Crystal, Space group, System, Theory, Remark, Result, experimental value
CdAs₂, I4₁22, "Co at the As position, 1/16 substitution", DSH, -, calculated widest gap in the density of states around E_F 0.984 eV; calculated energy gap between occupied and unoccupied states 0.984 eV, "undoped CdAs2 (I4122): band gap 1.0 eV (approximate value, crystalline)"
MgAg2TeSe4, Imma, "In substituting for Mg, 1 in 4", DFT-LDA, -, electronic density of states near the Fermi level (within about 0.4 eV) 0.237 states/eV per atom, -
Ba₂SeTe, Pmmn, -, r²SCAN, -, atomic volume 40.3 Å3/atom, -
Al₄Ga₃MgBa₂, P4̄m2, "neutral vacant Ga site (5-fold site), cell size N_atoms = 30", r2SCAN+SOC, -, electronic density of states near the Fermi level (within about 0.4 eV) 0.334 states/eV per atom, -
NaLiRaSnSe4, I-4, -, GGA-PBEsol, -, mass per unit volume 5.039 g/cm3; average nearest-neighbour interatomic distance 2.699 Å; lattice constant a 7.348 Å; unit-cell parameter c 8.430 Å; average distance between Li and its 4 nearest neighbours 2.571 Å; average distance between Na and its 4 nearest neighbours 2.892 Å, -
AlInCu₂Ni₂Ti₂, P4̄m2, "W at the Ti position (14-fold site), 1/8 substitution", HSE, -, electronic density of states near the Fermi level (within about 0.4 eV) 0.265 states/eV per atom, -
Ga₆V₆Hf, Immm, "neutral vacant Ga site (13-fold site), 26-atom cell, chemical potentials of the pure elements", HSE, doubtful: it includes the strain energy of another functional's geometry, defect formation energy 3.52 eV, -
Sn3S2Se4, -, sheet, HSE, -, valence band maximum below the vacuum level 6.55 eV, -
fcc RuH, -, "(110) surface plane, d_slab = 5.6 Å", GGA-PBEsol, -, E_surf 2.63 J/m2, -
alpha-InCuSe₂, -, "Mg at the In position, 1/8 substitution", r²SCAN, -, lattice constant a 5.775 Å; unit-cell parameter c 11.70 Å; average distance from the impurity site to the 4 nearest atoms 2.570 Å; ΔV/V (per-atom volumes) -0.785 %, -
Sc₂Te₃, P1̄, "neutral vacant Te site (site 1 of 6), cell size N_atoms = 40", GGA-PBEsol, "doubtful: the moment doesn't fit the electron count, so bands are partly filled on this k-mesh", calculated energy gap between occupied and unoccupied states 0.000 eV, -
NiPdCo₅Fe₇, P4mm, -, MACE-MPA-0 (machine-learned potential), -, formation energy per atom -0.02 eV atom⁻¹, -
Al₄Ni₂MoNb, P4̄m2, "neutral Al-on-Ni antisite defect, cell size N_atoms = 32", GGA-PBEsol, -, electronic density of states near the Fermi level (within about 0.4 eV) 0.791 states/eV per atom, -
NiTiHfSi₂, Pmc2₁, -, SCAN, -, electronic density of states near the Fermi level (within about 0.4 eV) 0.463 states/eV per atom, -
TaPd5, P2/m, -, PBEsol+DMFT, -, largest lasting magnetic moment of any d shell in the paramagnetic regime 0.020 μB; highest instantaneous on-site magnetic moment of the d electrons 0.748 μB; QP mass enhancement 1.024, -
M-TaYO₄, C2/c, "Pd at the Ta position, 1/4 substitution", vdW-DF-cx, -, net magnetic moment of the simulation cell (spin only) 1 μB; highest spin moment of any atom 0.271 μB, -